Simulation summary

| compound | system | functional | remark | shift in the vacuum electrostatic potential step, Δ(V_above − V_below) [mV] | 2D ferroelectric polarization (half the magnitude of the out-of-plane dipole change per area on switching) [pC/m] |
|---|---|---|---|---|---|
| ZrSSe/ZrS2 heterobilayer (ZrSSe on top, ordered Se-Zr-S from the bottom) under interlayer sliding from AbC AcB to AbC BaC stacking | stacking sequence read from the bottom up, capital letters denote anions, lattice-matched by strain | HSE06-D3(BJ) on r²SCAN+rVV10 geometries | not checked against measurements | -78.0 | 0.345 |
| bilayer of GaSe-type Ga2SeTe (Te-Ga-Ga-Se from the bottom) on SnSe2 sliding from AbC AccA to AbC BaaB stacking | stacking sequence read from the bottom up, capital letters denote anions, lattice-matched by strain | optB86b-vdW | not checked against measurements; rough, as the gap is nearly or fully closed | 9.4 | 0.041 |
| parallel-stacked WSi2N4 bilayer on the sliding path from AbBcBbA BcCaCcB to AbBcBbA CaAbAaC stacking | under 2 GPa of vertical compressive stress, atomic planes lettered upward, capitals mark anions | HSE06-D3(BJ) on r²SCAN+rVV10 geometries | not checked against measurements | -376.3 | 1.666 |
| ZrSSe/SnS2 heterobilayer (ZrSSe on top, ordered S-Zr-Se from the bottom) under interlayer sliding from AbC AcB to AbC BaC stacking | stacking sequence read from the bottom up, capital letters denote anions, lattice-matched by strain | HSE06-D3(BJ) on r²SCAN+rVV10 geometries | not checked against measurements | -23.5 | 0.104 |